Crystal, Space group, Case, Functional, Result
Ta2WVP4, P-6m2, -, SevenNet-l3i5 (machine-learned potential), Hill-averaged shear modulus GH 104.8 GPa; VRH-averaged elastic modulus E 271.9 GPa; elastic tensor component C11 293.8 GPa; elastic tensor component C12 134.4 GPa; elastic tensor component C13 194.5 GPa; elastic tensor component C33 478.1 GPa
SrPb3S4, R-3m, -1% uniaxial strain along [1-100], r2SCAN+rVV10, volume 26.5 Å3/atom